With r²SCAN+D3(BJ)-ATM, we obtain for the (10-10) surface of HfZr2 [P6/mmm] (12.9 Å film) a workfunction of 3.2 eV. Calculations on the (110) surface of ScIrBi [F-43m] (11.3 Å thick film) with r²SCAN yield a density of states within about 0.2 eV of the Fermi energy of 0.717 states/eV per atom. With r²SCAN+D3(BJ), we obtain for a two-dimensional crystal of Nb3WSe8 [Cm] (number of layers: 1) a cleavage energy E_cl of 0.5 J/m2. With LDA, we obtain for a (010)-oriented film of MnFe6Al5 (parent-cubic {110} orientation, thickness of about 12 Å, with replacement of the outermost aluminum by gallium) a workfunction of 4.8 eV. Calculations on the (110) surface of Hf2Ru [P4/mmm] (4.5 Å film) with LDA yield a density of states within about 0.2 eV of the Fermi energy of 0.968 states/eV per atom. With r²SCAN, we obtain for the (110) surface of Ir3InAl2 [P4/mmm] (8.4 Å thick film) a calculated VBM–CBM gap of 0.0 eV. With HISS, we obtain for Ge substituting for Al in Pd2CuAl4 [P4/mmm] (1 in 16) a density of states within about 0.4 eV of the Fermi energy of 0.234 states/eV per atom. Calculations on AuSn2Bi [R3m] with PBEsol (remark: without LO-TO splitting) yield a top zone-centre optical mode of 124 cm⁻¹. With SG4, we obtain for I_Se (site 6 of 6) in ordered HfS0.25Se1.5Te0.25 [P3m1] (1-in-24 replacement) a density of states within about 0.4 eV of the Fermi energy of 0.219 states/eV per atom. With r²SCAN, we obtain for neutral Al_Sr in Sr2Pt3NiAl4 [P-4m2] (30 atoms per supercell) a density of states within about 0.4 eV of the Fermi energy of 0.502 states/eV per atom. Calculations on CoAu2CuSn4 [P3m1] with r²SCAN yield an E_form of 0.0 eV per atom. With r²SCAN, we obtain for neutral La_Sr in SrLaSi3 [Cmcm] (30 atoms per supercell) an average nearest-neighbor outward relaxation at the defect site of -0.031 Å and a largest displacement magnitude among host-lattice atoms of 0.099 Å.